DFT results

formula; case; functional; remark; TS6 Gibbs energy vs. free reactants (Si-N bond rupture, 25 °C) [kJ mol⁻¹]
aqueous Si–N bond cleavage in SiF3-NHSiH3 (Si3N4 cluster model) by H2O with the assistance of H2SO4; associative route in 1 M pre-associated etchant with 3 extra explicit solvent waters; LC-ωPBE-D3(BJ)/SMD//B3LYP-D4; "this method missed its lab check; no saddle was found, so a constrained structure stands in for it"; 19.6